* zinc-blende GaAs [F-43m], Si on As's site next to a vacancy of As, net spin 1 μB at charge +1 and 0 μB at charge 0: HISS (remark: one charge is never the lowest (negative U); such values missed their lab check) vertical emission energy for radiative electron capture at charge state +1 0.69 eV, vertical optical ionization energy, hole to the valence band, initial charge state +1 1.02 eV
* hexagonal GeO2, sulfur dopant on an oxygen site, charge +1, spin 1/2, about C1 symmetry, nucleus: O with 2 Ge at 1.74 to 1.75 Å, 2.98 Å from the atom with the most spin: HSE06 (remark: a lower, rearranged state exists) smallest-magnitude principal value of the ¹⁷O hyperfine tensor -5.14 MHz, oxygen-17 hyperfine interaction tensor eigenvalue with the middle absolute value -5.15 MHz, oxygen-17 hyperfine interaction tensor eigenvalue farthest from zero -19.2 MHz, core-polarisation term of the isotropic ¹⁷O HFCC 3.66 MHz
* a-SiC:H (42 at.% H, Si40C44H60), reaction Si-Si + H2S → Si-SH + H-Si of one molecule with one Si-Si bond, at one 2.31 Å bond picked as typical, with the attacked Si bonded to 1 H, 2 C and 1 Si, and the leaving Si to 2 C and 2 Si at angles of 103°, 113° and 114° to the bond, at the transition state: r²SCAN+rVV10 (remark: the glass is a bond-switching model; other bonds change too) Bader charge on the attacked Si atom 2.61 e, atoms-in-molecules (AIM) net charge of the leaving silicon 1.65 e, AIM charge on the sulfur atom from the reactant molecule -0.36 e, net atomic charge of the transferred H from Bader analysis -0.66 e
* diamond (C), substitutional molybdenum, charge 0, spin 1, about Td symmetry, nucleus: C with 4 C at 1.54 Å, 3.57 Å from the atom with the most spin, mean of 6 alike: r²SCAN on HSE06 geometries Voronoi spin population of the atom 0.000 electrons
* bixbyite In2O3 [Ia-3], mercury dopant on an indium site, on the In site with 6 O neighbours at a mean 2.19 Å, net spin 1 μB at charge 0 and 0 μB at charge -1: DD-r²SCAN charge-state transition level (0/-) referenced to the VBM 1.96 eV, charge-state transition level (0/-) under the CBM 1.56 eV
* alpha-quartz SiO2 [P3221], As on Si's site next to C on O's site, net spin 0 μB at charge +1 and 1 μB at charge 0: DD-r²SCAN (remark: it has rearranged away from the named sites; the same atoms are lower as another defect; such values missed their lab check) Franck–Condon relaxation energy in charge state +1 after a vertical transition from charge state 0 1.52 eV, S (q = +1, from the q = 0 geometry) 35, effective mode energy in charge state +1, one-dimensional +1/0 configuration coordinate 36 meV, Franck–Condon relaxation energy in charge state 0 after a vertical transition from charge state +1 1.55 eV, S (q = 0, from the q = +1 geometry) 33, effective mode energy in charge state 0, one-dimensional +1/0 configuration coordinate 40 meV
* single Ir adatom on monolayer MoS2 under 1.5% of biaxial tension: rev-vdW-DF2 (remark: the same calculation in r2SCAN+rVV10 missed its lab check on metal adatoms) adatom binding energy relative to the free atom (negative = bound) -3.538 eV
* third intermediate along the aqueous H3PO4 etching pathway of silicon nitride, modeled as Si-N bond cleavage in the Si(NH2)2(OH)-NHSiH3 cluster, 3 further explicit waters, etchant at 1 mol/L, associative path; at this point: adduct: ωB97M-V/SMD//B3LYP-D4 Wiberg bond index of the Si–N bond to the leaving group 0.67, IAO partial charge of the central Si 1.75 e, IAO-derived partial atomic charge on the N being displaced -1.20 e
* MoO2Cl2* dissociation to MoOCl2* + O* on the (112) face of Si-terminated tetragonal MoSi2 carrying 6.5 CH3 per nm², 1.24 nm² cell: rev-vdW-DF2 (remark: this method missed its lab check on clean surfaces' barriers; the layer has a lower arrangement that the search missed; the surface itself rearranges; the layer rearranges into a higher form than its reference, and a lower one may exist; may include a further rebuilding of the surface) E_a,app (from the gas-phase reactant) -1.94 eV, E_TS(covered) − E_TS(clean), both relative to the gas phase 0.63 eV
* gaseous MoO(OEt), name: ethoxooxomolybdenum: binary-encounter-Bethe (BEB) theory on G0W0 levels//ωB97X-D3(BJ) (remark: not checked against measurements) total electron-impact ionization cross section at the peak 14.5 Å², electron impact energy at maximum σ_ion 79 eV
* zinc-blende Zn0.67Mg0.33O doped with 8.33% Na on the cation sublattice and compensated by 4.17% vacancies on the O sublattice, stress-free, one quasi-random Zn28Mg16Na4O46 cell: r²SCAN+rVV10 (remark: not checked against measurements) relative energy with respect to the wurtzite phase 41.3 meV per formula unit
* AlN, beryllium–calcium defect pair (Be_Al–Ca_Al), in its lowest form at each charge: DD-r²SCAN (remark: not checked against measurements) charge-state transition level (0/-) referenced to the VBM 1.25 eV, pressure coefficient of the (0/-1) charge transition level with respect to the valence band edge 9 meV/GPa, pressure derivative of the (0/-1) level depth below the conduction-band minimum 35 meV/GPa
* amorphous HfO2 with 6.7 OH per nm², band of the bend of OH bonded to Hf (mixed with the bend of OH bonded to two Hf; Hf-O stretch of OH bonded to two Hf; the lower in wavenumber of 2 such; one mode per cell), 1.2 nm² cell: PBEsol (remark: such values missed their lab check in r2SCAN+rVV10; one small patch, and a learned potential made the glass) harmonic frequency 525 cm⁻¹
* GaN, tungsten dopant on a gallium site, charge +1, spin 1, about C3v symmetry, nucleus: N with 1 W at 1.98 Å and 3 Ga at 1.98 to 1.99 Å, 1.98 Å from the atom with the most spin, mean of 3 alike: PBEsol on HSE06 geometries isotropic hyperfine parameter A_iso of ¹⁴N -2.20 MHz, axial part b of the ¹⁴N hyperfine interaction (A∥ = a_iso + 2b) 0.66 MHz, e²Qq/h (¹⁴N) -0.69 MHz, Voronoi spin population of the atom 0.078 electrons
* SiH2I2* dissociation to SiHI2* + H* on the (112) face of Si-terminated tetragonal WSi2 carrying 4.0 N(CH3)2 per nm², 1.24 nm² cell: optB88-vdW//rev-vdW-DF2 (remark: not checked against measurements) surface reaction energy ΔE, each adsorbate in its own cell -0.40 eV
* NF3 adsorbed on hydroxylated wurtzite ZnO(0001), with 5.6 bridging OH per nm², coverage 0.92 per nm², intact: ωB97M-V//r²SCAN+rVV10 (remark: not checked against measurements; the slab has an unscreened polarization field; at best metastable, as a reacted form is lower in r2SCAN+rVV10) adsorption energy, negative when adsorption is favourable -0.28 eV
* 4H-SiC, boron–vacancy defect pair (B_C–V_Si), on the hexagonal site of Si and the quasi-cubic site of C, net spin 0 μB at charge +3 and 1 μB at charge +2: HISS + one-dimensional multiphonon theory with HSE06 coupling (remark: it has rearranged away from the named sites; the spin is unsure; may be a broken-symmetry spin state; one charge is never the lowest (negative U); the repulsion is overstated; such values missed their lab check badly, and real capture can be far faster) σ_p (direct multiphonon, 300 K, q = +2) 2e-21 cm²
* oxygen dangling bond (two hafnium neighbors) with added hydrogen close to the interface of amorphous HfO2 on single-layer WS2, 1.2 Å into the amorphous HfO2 from interface 2: HISS (remark: one site in one model; the defect moves or rebonds away from this site; a lower structure may be missing; not checked against measurements) energy to remove the bound H as a free atom, with E_F at the VBM of monolayer WS2 4.65 eV
* InGaZnO4 (space group R3m) with 4% Ge substitution on the Ga sublattice (4.9×10²⁰ cm⁻³), crystal with Ga and Zn in separate layers, periodic array of neutral dopants, at the undoped r2SCAN lattice, no spin-orbit coupling: LAK on r²SCAN geometries (remark: the same calculation in HSE06 missed its lab check) calculated bandgap shift of the undoped host with the same number of added electrons and a uniform compensating background 0.006 eV, increase in the optical gap ΔE_g,opt (undoped host, equal electron density in jellium) 0.773 eV, conductivity effective mass of the undoped host with an equal electron concentration in jellium 0.359 m_0, bare plasma energy of the jellium-doped host at the same electron density 1.37 eV
* a shorted capacitor of polar (Pca21) Hf0.5Zr0.5O2 (111) between Rh(111) electrodes, 6 cation planes thick, ordered alloy, fcc Rh strained to fit the film, abrupt single-domain model, polarization counted from cubic fluorite, with 1/2 F added for each outermost cation at its top interface: PBEsol on r²SCAN+rVV10 geometries (remark: not checked against measurements; rough, as the potential in the film isn't linear; such voltages were far off in lab checks, mostly with the wrong sign) (φ_n^top − φ_n^bottom)/e at zero displacement field 0.06 V
* lone Sn ad-atom on Ru(10-10): r²SCAN+rVV10 (remark: this method missed its lab check on barriers; the slab's magnetism may be an artefact) activation energy for adatom hopping along the easiest direction 0.304 eV, hopping diffusion barrier along the second easiest direction 1.180 eV
* supported Ta_2 cluster on bare ZrN(100), lowest flat-lying form: r²SCAN+rVV10 shortest Ta-Ta distance in the cluster 2.48 Å, nearest-neighbor distance to a surface N atom 2.01 Å, net Bader charge of the cluster -0.16 e, Hirshfeld-partitioned net spin moment on the supported cluster 0.6 μ_B, cluster–support adhesion energy, E_adh (gas-phase cluster fixed in the adsorbed geometry as reference, positive for binding) 8.15 eV
* H interstitial near the Ge(001) interface with HfO2, 1.2 Å into the Ge from interface 2, the lower (001) face of Ge against HfO2, bonded to 1 O at charge +1, bonded to 1 O at charge -1: HISS (remark: one site in one model; a metastable level in HSE06; includes a wider rearrangement of the stack; the H stays a proton, with its electrons on the stack's own atoms; its depth differs with its charge; the same calculation in HSE06 missed its lab check) thermodynamic charge-state transition energy (0/-1) from the top of the germanium valence band 0.62 eV
* transition state of the gas-phase reaction Hf(CH3O)3Cp + SiH(OSiH3)3 → HfH(CH3O)3 + Si(OSiH3)3(cyclo[CHCHCHCHCH]), singlet path; second reactant: a molecular model of a hydride; surface modeled: silica: ωB97X-D3(BJ) (remark: another of the model's groups binds in the highest saddle, which may lie too low) magnitude of the imaginary vibrational frequency 85 cm⁻¹, Hf–Si distance for the extra bond between the two reactants 2.98 Å, Mayer bond index of the additional Hf–Si bond joining the two reactants 0.15, Hf–O distance for the extra bond between the two reactants 2.30 Å, Mayer bond index of the additional Hf–O bond joining the two reactants 0.28, C–Si distance for the extra bond between the two reactants 2.60 Å
* third transition state in the aqueous cleavage of the Si-N bond of Si(OH)2F-NHSiH3 (a cluster model of silicon nitride) by OH⁻ with N(CH3)4⁺, 3 further explicit waters, etchant at 1 mol/L, its parts already together, associative path; at this point: H transfer: ωB97M-V/SMD//B3LYP-D4 Wiberg bond index of the Si–N bond to the leaving group 0.36, IAO partial charge of the central Si 1.86 e, IAO-derived partial atomic charge on the N being displaced -0.94 e
* gaseous AsMe2(OiPr), name: isopropoxydimethylarsine: ωB97M-V//ωB97X-D3(BJ) (remark: not checked against measurements) vertical IP 8.71 eV, IE_ad 7.99 eV
* a shorted capacitor of polar (Pca21) Hf0.5Zr0.5O2 (001) between Mo(110) electrodes, 8 cation planes thick, ordered alloy, bcc Mo strained to fit the film, abrupt single-domain model, polarization counted from cubic fluorite, with Hf in place of all the outermost cations at its top interface: RPBE on r²SCAN+rVV10 geometries (remark: not checked against measurements) ΔΦ_Bn (mean of top and bottom interfaces, up minus down polarization) -0.03 eV, E_up − E_down per unit area 0.01 J/m^2
* sapphire (Al2O3), nitrogen–zirconium defect pair (N_O–Zr_Al), charge 0, C1 symmetry, local vibrational mode: the only one, mainly a stretch of Zr-N: r2SCAN (remark: its lab check passed, but had no case like this) harmonic vibrational frequency 976 cm⁻¹, harmonic LVM frequency (defect nitrogen as ¹⁵N instead of ¹⁴N) 951 cm⁻¹
* reaction TiI4* → TiI3* + I* on Al-terminated γ-TiAl(110) precovered with 8.8 CH3 per nm², 1.37 nm² cell: harmonic transition-state theory on optB88-vdW//rev-vdW-DF2 (remark: the same calculation in rev-vdW-DF2 missed its lab check on clean surfaces' barriers; the surface itself rearranges; the layer rearranges into a lower form than its reference; the layer has a lower arrangement that the search missed; counts from the reactant's rearranged layer; the search may have missed a lower arrangement of the layer; may include a further rebuilding of the surface; the layer is metastable; may be too fast, as any rise to the separated fragments isn't counted; DFT didn't follow the whole path) lg(k_fwd/s⁻¹) at 200 °C 6.7, lg(k_fwd/s⁻¹) at 300 °C 7.6, lg(k_fwd/s⁻¹) at 400 °C 8.3
* bare Co(0001), C atom (bonded to 3 H and N; one of 3 alike) of intact adsorbed NMe3, coverage 1.19 per nm²: RPBE ΔSCF on r²SCAN+rVV10 geometries (remark: not checked against measurements) core-level C 1s binding-energy shift (relative to C bonded to 3 H and N in gaseous NMe3, after adding the adsorbate-free surface's work function) -0.82 eV
* antiparallel bilayer of CdI2-type ZnCl2 on HfS2 sliding from AbC AcB to AbC BaC stacking, sites lettered from the bottom, anions in capitals, strained to a common lattice: optB86b-vdW (remark: not checked against measurements; this method probably binds layers somewhat too strongly) interlayer binding energy per unit area for the AbC AcB stacking 18.77 meV/Å^2, ΔE_slide out of the AbC AcB stacking configuration 15.22 meV per unit cell, sliding barrier per unit area out of AbC AcB stacking 1.368 meV/Å^2, ΔE_slide out of the AbC BaC stacking configuration 7.48 meV per unit cell
* bare tetragonal SrTiO3(001), SrO-ended, ordered monolayer of the alcohol C4H10O (R-OH → RO* + H*, R = butyl, H* on a surface anion): BEEF-vdW on rev-vdW-DF2 geometries (remark: this kind of calculation missed its lab check) coverage Γ with the lowest energy per adsorbed molecule (3.3 or 4.95) 3.30 molecules/nm²